DFT results

SrMg₅Pd₂ (Immm, #71), (010) surface plane, 12.2 Å film by DFT (r2SCAN) → calculated band gap 0.00 eV